P63mc 4H-SiC with 6.25% N occupancy of the C sublattice (3.0×10²¹ cm⁻³) (r2SCAN cell dimensions of the dopant-free crystal, periodic neutral dopants, k site 4-fold coordinated by Si, local point group 3m, spin-orbit effects excluded) was studied in LAK on r²SCAN geometries (remark: not checked against measurements; another form is close in energy, and other methods may prefer it), where its penetration of the Fermi level into the conduction band of the impurity-free host with as many electrons in a uniform positive background equals 0.541 eV.
An O atom (bonded to 3 Ga; 2.57 Å from the defect) at an O vacancy holding one H (charge +1; as H on metal; the missing O was bonded to 3 Ga; nearest metals Ga at 1.8 Å, Ga at 1.9 Å, Ga at 2.4 Å, Ga at 3.3 Å and Ga at 3.6 Å) in amorphous Ga2O3 was studied in r²SCAN (remark: not checked against measurements; a learned potential made the glass; without the cell's charged background, about 0.2 eV higher per unit of positive charge; with the core hole its sign may differ), where its initial-state O 1s binding energy relative to the average for oxygen in the defect-free film equals 0.38 eV and its initial-state ΔBE(O 1s) vs. the same atom without the defect equals 0.12 eV.
O-vacancy defect near the interface of an amorphous HfO₂ film on amorphous InGa₃Zn₂O₈ (interface 2, depth 5.5 Å into a-HfO₂, first shell of 4 Hf, Fermi energy at the a-InGa₃Zn₂O₈ VBM, molecular O₂ as reference) was studied in HISS (remark: one site in one model; a nearby site is lower; a lower state of another sort isn't counted; a lower structure may be missing; not checked against measurements), where its formation energy (q = +2) equals -1.42 eV.
An O atom (neighbours In at 2.06 Å (which has 4 O), In at 2.14 Å (5 O), In at 2.30 Å (6 O), In at 2.41 Å (6 O); 2.82 Å from the defect) at an O vacancy (charge +1; the missing O was bonded to 3 In; nearest metals In at 2.1 Å, In at 2.3 Å, In at 2.4 Å, In at 2.8 Å and Ga at 3.7 Å) in amorphous In-Ga-O with In:Ga = 3:1 was studied in LAK on r²SCAN geometries (remark: a learned potential made the glass; it may ionize in a larger cell; this form is never the stable one in HSE06), where its s-projected atomic spin population (PAW sphere) equals 0.008 electrons and its p spin population ρ_p inside the atom's PAW sphere equals 0.062 electrons.
Within r²SCAN+rVV10, Si(OEt)4 adsorbed on hydroxylated wurtzite ZnO(10-10), with 3.0 terminal OH, 3.0 bridging OH and 3.0 H2O per nm² (coverage 0.75 per nm², intact) is found to have a net Bader charge of the adsorbate of 0.01 e and an adsorption-induced vacuum level shift of -0.25 eV.
The reaction O-H* + Ru(EtCp)(dmpd) → O-Ru(EtCp)* + Hdmpd (Ru(EtCp)(dmpd) = (2,4-dimethylpentadienyl)(ethylcyclopentadienyl)ruthenium) at a full inhibitor layer of (dimethylamino)trimethylsilane (bound by SiMe3(NMe2) + H* → SiC3H9* + C2H7N; 2.8 per nm²), less one molecule per cell, on amorphous SiO₂ film surface with an areal OH density of 4.1/nm² (surface cell area 1.45 nm², p = 10 Pa) was studied in transition-state theory on ωB97M-V//r²SCAN+rVV10 (remark: not checked against measurements; from a constrained structure, not a true saddle; one patch of a glass that a learned potential made; the slab has a lower form; the top may be a constrained point on the way into the layer; with estimated vibrations), where its Arrhenius activation energy referenced to the adsorbed state at 250 °C equals 1.73 eV, its decadic logarithm of the rate coefficient in s⁻¹ for reaction out of the adsorbed state at 250 °C equals -3.3, its log10 of the backward rate constant (s⁻¹) at 250 °C equals 3.7 and its log10 of the reaction probability per surface collision at 250 °C equals -14.6.
CuAl (C2/m, #12) (stoichiometric composition, β = 125°) was studied in RPBE + transition-state theory with r²SCAN vibrations (remark: the same calculation in r2SCAN missed its lab check on diffusion in compounds; leaves out a mechanism that could be faster; a lower path may exist), where its activation energy for net-transport (not tracer) diffusion of Cu along the a axis at 300 °C equals 1.46 eV, its base-10 logarithm of the net-transport diffusion coefficient of copper along [100], as distinct from its tracer value, in cm²/s at 100 °C equals -20.7, its base-10 logarithm of the net-transport diffusion coefficient of copper along [100], as distinct from its tracer value, in cm²/s at 300 °C equals -13.7 and its base-10 logarithm of the net-transport diffusion coefficient of copper along [100], as distinct from its tracer value, in cm²/s at 400 °C equals -11.8.
gaseous Si(allyl)Cl3 (name: (allyl)trichlorosilane) was studied in CCSD(T)//ωB97X-D3(BJ) (remark: not checked against measurements), where its vertical ionisation energy (VIE) equals 9.97 eV, its adiabatic ionization potential equals 9.38 eV, its adiabatic electron affinity equals 0.31 eV and its VDE of the anion equals 2.55 eV.